pristine (010) facet of Pnma NiSi (smallest lattice constant b), reacted InCl3 (split into In (on Ni) and 3 × Cl (on Si)), surface coverage 0.89 nm⁻² by r2SCAN on r2SCAN+rVV10 geometries (remark: the thin slab distorts; the surface is metastable, as it has a lower form; other products may be lower) -> work function after adsorption 4.58 eV
bare (0001)-oriented cobalt surface, intact adsorbed aniline, surface coverage 1.19 nm⁻² by r2SCAN on r2SCAN+rVV10 geometries -> work function after adsorption 3.17 eV
bare Cu(111), adsorbed product of the step SiH4 → SiH3* + H*, coverage 1.14 per nm² by r2SCAN on r2SCAN+rVV10 geometries (remark: the product may have lower forms) -> work function after adsorption 4.72 eV
bare Ir(111), adsorbed product of the step SiMe3* → SiMe2* + Me* (earlier: SiMe3(NMe2) dissociates at its bond to NMe2), coverage 0.98 per nm² by r2SCAN on r2SCAN+rVV10 geometries (remark: the product may have lower forms) -> work function after adsorption 4.20 eV